Calculated properties

r²SCAN+rVV10 predicts that the (111) L21 ScAg2In surface has a surface formation energy of 1.50 J/m^2.
VASP (PBE) gives Bi in Ge(001) at −2% strain under Sb at Δμ = −0.42 eV a surface formation energy of 0.625 J/m^2, a clearing potential Δμ_clear of -0.615 eV, a distance in μ from phase coexistence of 0.20 eV and a segregation energy E_seg of -1.66 eV.
PBEsol Born-Oppenheimer dynamics with relativistic knock-on kinematics predicts that GaP (Zn knock-on, strain −2.5%) has a minimum electron energy for atomic displacement of 168 keV.
Our DFT code (PBE) gives the Pd–MgSe–InP(110) heterostructure with 2 atomic planes of MgSe a Schottky barrier height for electrons of 1.02 eV, a base-10 logarithm of the density of mid-gap states of 13.33 per eV and cm² and a work per unit area to separate the interface into two free surfaces of 0.879 J/m^2.
DFT (r2SCAN) predicts that NaLiWO4 in P4122 has a magnetic moment per atom of 0.00 μB/atom.
DFT-PBE predicts that the (110) Heusler YCu2In surface has a work function of 3.63 eV.
r²SCAN, from the Fermi surface gives Ni3Sb2Se2 in P-3m1 an average Drude plasma frequency of 3.71 eV.
DFT-PBE predicts that the (211) Y2Rh surface in I4/mcm, no. 140 has a surface formation energy of 0.88 J/m^2.
Our DFT code (PBE) predicts that Cu Σ5(210) with N and Zr has a work per unit area to separate the interface into two free surfaces of 2.03 J/m^2, a grain-boundary segregation energy E_seg of -1.87 eV per solute and a grain boundary excess length of 1.23 angstrom.
Our DFT code (r²SCAN) predicts that 10^19.1 cm⁻³ Be-doped BAs from growth at 900 °C and anion share 0.5 has a log10 of the free hole concentration p in cm⁻³ of 19.10, an acceptor transition level relative to the VBM of 0.0464 eV, a common logarithm of the solubility per cubic centimeter of 19.52 and a chemical potential excess over saturation of -0.201 eV.
DFT (r2SCAN) predicts that NaGdCu2P2 in P-3m1, no. 164 (remark: the magnetic order is undecided) has a site magnetic moment (max.) of 7.02 μB, a magnetic polarization J of 0.75 T, an unsigned degree of spin polarisation at E_F of 32 % and a lowest energy among non-FM spin configurations, referenced to FM of 1 meV per magnetic atom.
r²SCAN+rVV10 gives LiMgI3 in P-31m, no. 162 an E_form of -1.21 eV atom⁻¹.
r²SCAN (on a learned potential's structures, which DFT didn't relax again where its forces were small, with any size correction from that potential's own relaxations) predicts that Zn4P6ON12 in I-43m, no. 217 (ion: Cu, by: interstitial, directions: 1) has a Cu interstitial migration barrier of 1.11 eV.
RPBE predicts that Rh3Pd/Ru(0001) at −0.8% strain has a d-band centroid of -1.82 eV, a minimum energy change for swapping with a second-layer atom of 0.55 eV and an energy of adsorbed OH above the scaling-relation value of -0.06 eV.
hybrid DFT (HSE06) predicts that CuZnF3 in R-3c, no. 167 has a computed minimum vertical gap between the valence and conduction bands of 2.08 eV.
DFT (r2SCAN) predicts that In4Si3O8 in C2, no. 5 has a computed energy gap of 0.23 eV.
Our DFT code (PBE-D3) predicts that trimethylmethoxysilane at a temperature of 220 °C has an E_TS on oxide of 0.86 eV, a reaction energy on the oxide surface of -0.26 eV, a log₁₀(selectivity for oxide) of 2.48, a log10 hole-coating exposure (Pa·s) of 11.7 and a common logarithm of the covered fraction of the less reactive surface of -2.00.
VASP (PBEsol with hybrid band edges) predicts that 10^17 cm⁻³ Na-doped SnO from growth at 300 °C and anion share 1 has an acceptor transition level relative to the VBM of 0.0606 eV.
DFT (r2SCAN) predicts that Pr2Co2Si2Cl in P-4m2 has a ρ of 5.63 g/cc, an energy above the lowest-energy combination of other phases of -13 meV atom⁻¹ and a N(E_F) of 0.21 per eV per atom.
r²SCAN+rVV10 gives SrZnO2 in Pnma, no. 62 a ρ of 5.66 g/cc, an energy above the lowest-energy combination of other phases of -21 meV atom⁻¹ and an E_coh of 4.71 eV atom⁻¹.
DFT (r2SCAN) predicts that the (10-1) TaON surface in P2_1, no. 4 has a surface formation energy of 1.69 J/m^2.
VASP (PBEsol) gives GaSb grown in a hydrogen ambient (10^−1 bar, 700 °C, anion share 0.6) with Zn at a doping level of 10^19.5 cm⁻³ and given a post-growth anneal at 400 °C a log10 of the free hole concentration p in cm⁻³ of 19.64, a log10 of the compensating charge concentration in cm⁻³ of 14.96, a common logarithm of the solubility per cubic centimeter of 20.72 and a chemical potential excess over saturation of -0.673 eV.
HSE (33% exact exchange) defect energies in mass action predicts that magnesium-doped AlSb containing 11 mol% AlAs, with a dopant concentration of 10^18.5 cm⁻³, grown at 900 °C and anion share 0.7 has a log10 of the free hole concentration p in cm⁻³ of 18.40 and a chemical potential excess over saturation of -0.428 eV.
PBE bands corrected to HSE06 with PBE electron-phonon scattering, in energy-diffusion and device equations predicts that 10 µm of 2H-Al3GaN4, doped to 8e15 cm⁻³ has a reverse breakdown voltage of 4470 V and a critical breakdown field of 5.32 MV/cm.
DFT (r2SCAN) predicts that LuUSi in P4/nmm, no. 129 has an E_form of -0.52 eV atom⁻¹.
r²SCAN, against HSE06's band edges gives a P_S center in Li2Mg3S4 in R-3m, no. 166 a donor ionization energy ΔE_D from the conduction band edge of 3.29 eV.
hybrid DFT (HSE06) gives Rb2GeTeO6 in R3, no. 146 a computed energy gap of 4.58 eV.
r²SCAN+rVV10 gives B2AsP in I-42d (gap: HSE06, wavelength: 589, thickness: 500) a computed Kane parameter E_p for the transition across the lowest direct bandgap of 0.00 eV.
DFT (r2SCAN) predicts that Rh3Se8 in R-3, no. 148 has an E_form of -0.46 eV atom⁻¹.
DFT-PBE predicts that TaMoN in P4/nmm has an E_form of -0.76 eV atom⁻¹.
HSE (33% exact exchange) defect energies in mass action predicts that GaAs, doped with 10^18.85 cm⁻³ Be, grown at 900 °C with anion share 0.54 has a log10 of the free hole concentration p in cm⁻³ of 18.85, a log10 of the compensating charge concentration in cm⁻³ of 14.15 and a chemical potential excess over saturation of -0.655 eV.
a learned potential, harmonic, on a structure that the potential relaxed and DFT didn't gives Zn3(PO4)2 in P-1 (element: Zn) a minimum optical mode frequency at Γ from a machine-learning force field (MLFF, imaginary modes negative) of 38 cm-1, an ω_max(Γ) (MLIP, no LO-TO splitting) of 1099 cm-1, a lowest cell-doubling zone-boundary phonon frequency (MLIP, imaginary modes shown as negative) of -35 cm-1, a wavenumber of the largest imaginary mode from a machine-learned force field (written as negative, 0 if absent) of -35 cm-1 and a highest phonon wavenumber calculated with a machine-learning force field of 1204 cm-1.